DFT results

When ZnRu2Ti3 (space group P4/mmm) is calculated with PET-OMAD-S (machine-learned potential), the c44 is 82.89 GPa, the Poisson's ratio from the Hill-averaged bulk and shear moduli is 0.283, the aggregate compressional wave velocity VP is 5.921 km s⁻¹, the isotropic aggregate VS is 3.255 km s⁻¹ and the elastic-constant Debye temperature TD is 443.7 K.
We ran PET-OMat-S (machine-learned potential) on Al5CoTaTi (space group P4/mmm) (remark: not the ground state) and found that its c44 is 75.66 GPa, its Poisson's ratio from the Hill-averaged bulk and shear moduli is 0.281, its aggregate compressional wave velocity VP is 5.819 km s⁻¹, its isotropic aggregate VS is 3.209 km s⁻¹ and its elastic-constant Debye temperature TD is 427.8 K.
When BaNaAs (space group P-6m2) is calculated with DFT (PBEsol), the c44 is 7.07 GPa, the Poisson's ratio from the Hill-averaged bulk and shear moduli is 0.326, the aggregate compressional wave velocity VP is 3.291 km s⁻¹, the isotropic aggregate VS is 1.671 km s⁻¹ and the elastic-constant Debye temperature TD is 179.1 K.
We ran HSE06 hybrid DFT on AlPtCoMn (space group F-43m) and found that its c44 is 113.2 GPa, its largest on-site spin moment is 3.972 μ_B, its Poisson's ratio from the Hill-averaged bulk and shear moduli is 0.276, its aggregate compressional wave velocity VP is 5.026 km s⁻¹, its isotropic aggregate VS is 2.795 km s⁻¹ and its elastic-constant Debye temperature TD is 388.0 K.
We ran PET-MAD-S 1.6 (machine-learned potential) on Mo5Ta3 (space group P4/mmm) and found that its c44 is 85.14 GPa, its Poisson's ratio from the Hill-averaged bulk and shear moduli is 0.286, its aggregate compressional wave velocity VP is 4.912 km s⁻¹, its isotropic aggregate VS is 2.688 km s⁻¹ and its elastic-constant Debye temperature TD is 350.4 K.
When CuLuOTe (space group P4/nmm) is calculated with SevenNet-0 (machine-learned potential), the c44 is 14.74 GPa, the Poisson's ratio from the Hill-averaged bulk and shear moduli is 0.357, the aggregate compressional wave velocity VP is 3.615 km s⁻¹, the isotropic aggregate VS is 1.704 km s⁻¹ and the elastic-constant Debye temperature TD is 216.8 K.
When YInNa2I6 (space group R3) is calculated with PET-OMAD-S (machine-learned potential), the c44 is 6.28 GPa, the Poisson's ratio from the Hill-averaged bulk and shear moduli is 0.347, the aggregate compressional wave velocity VP is 2.132 km s⁻¹, the isotropic aggregate VS is 1.032 km s⁻¹ and the elastic-constant Debye temperature TD is 101.2 K.
When Bi2Hf3 (space group R-3m) is calculated with PET-OMat-S (machine-learned potential), the c44 is 42.36 GPa, the Poisson's ratio from the Hill-averaged bulk and shear moduli is 0.290, the aggregate compressional wave velocity VP is 3.238 km s⁻¹, the isotropic aggregate VS is 1.760 km s⁻¹ and the elastic-constant Debye temperature TD is 198.2 K.
When ordered In0.5Al1.5NP (space group P3m1) is calculated with MACE-MPA-0 (machine-learned potential), the c44 is 37.11 GPa, the Poisson's ratio from the Hill-averaged bulk and shear moduli is 0.322, the calculated Vickers hardness (empirical relation) is 6.047 GPa, the aggregate compressional wave velocity VP is 6.574 km s⁻¹, the isotropic aggregate VS is 3.370 km s⁻¹ and the elastic-constant Debye temperature TD is 438.6 K.
When half-Heusler TiIrAs (space group F-43m) is calculated with DFT-LDA, the c44 is 83.74 GPa, the Poisson's ratio from the Hill-averaged bulk and shear moduli is 0.346, the aggregate compressional wave velocity VP is 5.215 km s⁻¹, the isotropic aggregate VS is 2.532 km s⁻¹ and the elastic-constant Debye temperature TD is 332.6 K.
When Al3Co (space group P4/mmm) is calculated with EAM (force field), the c44 is 47.04 GPa and the Poisson's ratio from the Hill-averaged bulk and shear moduli is 0.310.
We ran PET-OMat-S (machine-learned potential) on CsRbK2ZnP2 (space group R3m) and found that its c44 is 3.55 GPa, its Poisson's ratio from the Hill-averaged bulk and shear moduli is 0.317, its aggregate compressional wave velocity VP is 2.961 km s⁻¹, its isotropic aggregate VS is 1.534 km s⁻¹ and its elastic-constant Debye temperature TD is 151.2 K.
We ran MACE-MPA-0 (machine-learned potential) on Cs2Ge2O3 (space group R-3m) and found that its c44 is 8.78 GPa, its Poisson's ratio from the Hill-averaged bulk and shear moduli is 0.208, its aggregate compressional wave velocity VP is 3.395 km s⁻¹, its isotropic aggregate VS is 2.062 km s⁻¹ and its elastic-constant Debye temperature TD is 228.3 K.
When NbFePtPd (space group I-4m2) is calculated with PET-OMat-S (machine-learned potential), the c44 is 109.3 GPa, the Poisson's ratio from the Hill-averaged bulk and shear moduli is 0.328, the aggregate compressional wave velocity VP is 4.760 km s⁻¹, the isotropic aggregate VS is 2.411 km s⁻¹ and the elastic-constant Debye temperature TD is 325.4 K.
We ran DFT (PBEsol) on GaCdCaSr (space group F-43m) and found that its c44 is 30.48 GPa, its Drude ħω_p (rms average over x, y and z) is 4.978 eV, its directionally averaged resistivity–mean free path product is 13.38 10⁻¹⁶ Ω m², its Poisson's ratio from the Hill-averaged bulk and shear moduli is 0.255, its aggregate compressional wave velocity VP is 3.639 km s⁻¹ and its isotropic aggregate VS is 2.088 km s⁻¹.
We ran PET-OMat-S (machine-learned potential) on CuIr (space group P4mm) and found that its c44 is 115.5 GPa, its Poisson's ratio from the Hill-averaged bulk and shear moduli is 0.303, its aggregate compressional wave velocity VP is 4.634 km s⁻¹, its isotropic aggregate VS is 2.464 km s⁻¹ and its elastic-constant Debye temperature TD is 345.6 K.
When Bi2AuK5 (space group R-3m) is calculated with MACE-MPA-0+D3(BJ) (machine-learned potential), the c44 is 2.86 GPa and the Poisson's ratio from the Hill-averaged bulk and shear moduli is 0.345.
We ran PET-OMAD-S (machine-learned potential) on ordered PbSi1.5Ge2.5 (space group R3m) and found that its c44 is 16.72 GPa, its Poisson's ratio from the Hill-averaged bulk and shear moduli is 0.327, its aggregate compressional wave velocity VP is 3.840 km s⁻¹, its isotropic aggregate VS is 1.949 km s⁻¹ and its elastic-constant Debye temperature TD is 222.4 K.
When Cu3PS4 (space group I-42m) is calculated with PET-OMAD-S (machine-learned potential), the c44 is 49.24 GPa, the Poisson's ratio from the Hill-averaged bulk and shear moduli is 0.336, the aggregate compressional wave velocity VP is 5.656 km s⁻¹, the isotropic aggregate VS is 2.809 km s⁻¹ and the elastic-constant Debye temperature TD is 366.9 K.
We ran PET-OMAD-S (machine-learned potential) on GaAuPdCa (space group R3m) and found that its c44 is 19.37 GPa, its Poisson's ratio from the Hill-averaged bulk and shear moduli is 0.312, its aggregate compressional wave velocity VP is 3.247 km s⁻¹, its isotropic aggregate VS is 1.698 km s⁻¹ and its elastic-constant Debye temperature TD is 207.8 K.
We ran DFT (PBEsol) on Hg3ZnSe3Te (space group R3m) and found that its c44 is 14.66 GPa, its maximum zone-centre phonon frequency ω_max of the modelled cell is 193.8 cm-1, its Poisson's ratio from the Hill-averaged bulk and shear moduli is 0.355, its aggregate compressional wave velocity VP is 3.104 km s⁻¹, its isotropic aggregate VS is 1.471 km s⁻¹ and its elastic-constant Debye temperature TD is 161.4 K.
We ran PET-OMat-S (machine-learned potential) on SnScAl2 (space group P4/mmm) and found that its c44 is 36.70 GPa, its Poisson's ratio from the Hill-averaged bulk and shear moduli is 0.317, its aggregate compressional wave velocity VP is 4.942 km s⁻¹, its isotropic aggregate VS is 2.556 km s⁻¹ and its elastic-constant Debye temperature TD is 315.3 K.
When SnMoScN (space group P63mc) is calculated with MACE-MPA-0 (machine-learned potential), the c44 is 63.06 GPa, the Poisson's ratio from the Hill-averaged bulk and shear moduli is 0.295, the aggregate compressional wave velocity VP is 5.246 km s⁻¹, the isotropic aggregate VS is 2.828 km s⁻¹ and the elastic-constant Debye temperature TD is 374.8 K.
When Au2ZrSr (space group P4/mmm) is calculated with PET-OMat-S (machine-learned potential), the c44 is 21.89 GPa, the Poisson's ratio from the Hill-averaged bulk and shear moduli is 0.334, the aggregate compressional wave velocity VP is 3.112 km s⁻¹, the isotropic aggregate VS is 1.554 km s⁻¹ and the elastic-constant Debye temperature TD is 180.1 K.
When RhCo3Al4 (space group P4/mmm) is calculated with PET-OMat-S (machine-learned potential), the c44 is 127.9 GPa, the Poisson's ratio from the Hill-averaged bulk and shear moduli is 0.266, the aggregate compressional wave velocity VP is 6.814 km s⁻¹, the isotropic aggregate VS is 3.845 km s⁻¹ and the elastic-constant Debye temperature TD is 554.7 K.
We ran PET-OMat-S (machine-learned potential) on AlIrF6 (space group R-3) and found that its c44 is 65.79 GPa, its Poisson's ratio from the Hill-averaged bulk and shear moduli is 0.146, its aggregate compressional wave velocity VP is 3.989 km s⁻¹, its isotropic aggregate VS is 2.567 km s⁻¹ and its elastic-constant Debye temperature TD is 366.0 K.
When Ag3VTe4 (space group P-43m) is calculated with r2SCAN meta-GGA, the c44 is 6.82 GPa, the Poisson's ratio from the Hill-averaged bulk and shear moduli is 0.317, the aggregate compressional wave velocity VP is 2.371 km s⁻¹, the isotropic aggregate VS is 1.227 km s⁻¹ and the elastic-constant Debye temperature TD is 127.8 K.
We ran PET-OMat-S+D3(BJ) (machine-learned potential) on Na2LiTaS4 (space group P-42m) and found that its c44 is 0.96 GPa, its Poisson's ratio from the Hill-averaged bulk and shear moduli is 0.351, its aggregate compressional wave velocity VP is 2.621 km s⁻¹, its isotropic aggregate VS is 1.256 km s⁻¹ and its elastic-constant Debye temperature TD is 129.8 K.
When LaYO2 (space group R-3m) is calculated with MACE-MPA-0 (machine-learned potential), the c44 is 40.02 GPa, the Poisson's ratio from the Hill-averaged bulk and shear moduli is 0.307, the aggregate compressional wave velocity VP is 5.647 km s⁻¹, the isotropic aggregate VS is 2.980 km s⁻¹ and the elastic-constant Debye temperature TD is 358.3 K.
We ran EAM (force field) on TiWCu (space group P4/nmm) and found that its c44 is 90.99 GPa, its Poisson's ratio from the Hill-averaged bulk and shear moduli is 0.288, its aggregate compressional wave velocity VP is 4.769 km s⁻¹, its isotropic aggregate VS is 2.602 km s⁻¹ and its elastic-constant Debye temperature TD is 347.6 K.
We ran DFT (PBEsol) on Sn2Ca (space group P-3m1) and found that its c44 is 26.58 GPa, its Poisson's ratio from the Hill-averaged bulk and shear moduli is 0.298, its aggregate compressional wave velocity VP is 3.519 km s⁻¹, its isotropic aggregate VS is 1.888 km s⁻¹ and its elastic-constant Debye temperature TD is 203.4 K.
We ran DFT (PBEsol) on CuTiHf (space group P4/mmm) and found that its c44 is 81.12 GPa, its Drude ħω_p (rms average over x, y and z) is 3.126 eV, its ωp (basal plane) is 3.336 eV, its Drude plasma frequency for light polarized along c is 2.656 eV, its directionally averaged resistivity–mean free path product is 18.25 10⁻¹⁶ Ω m² and its basal-plane ρλ is 15.45 10⁻¹⁶ Ω m².